- gaseous Al(nacnac)3, nacnac: N,N'-dimethyl-2,4-pentanediiminato: PBE0-D3(BJ) shortest Al-N distance, centre to ligand 2.003 angstrom, maximum centre–ligand Al–N bond distance 2.058 angstrom, central Al atomic charge from intrinsic atomic orbitals 1.01 e, atoms-in-molecules (AIM) charge of the central Al atom 2.53 e
- aluminum nitride (space group #186), ordered Ga-for-Al substitution (1 per 2 Al sites), wurtzite-type, uncharged AlGaN$_2$ cell with P3m1 symmetry, Ga ordered into full (0001) monolayers, shear plane (10$\bar{1}$0), shear direction [$\bar{1}$2$\bar{1}$0], stress-free in all other components: r2SCAN d$_{min}$(Al–N) at peak stress (neighbor pairs of the unstrained lattice) 1.88 angstrom, longest Al-N distance at maximum stress among pairs that are neighbours in the undeformed lattice 1.96 angstrom, d$_{min}$(Ga–N) at peak stress (neighbor pairs of the unstrained lattice) 1.91 angstrom, longest Ga-N distance at maximum stress among pairs that are neighbours in the undeformed lattice 1.98 angstrom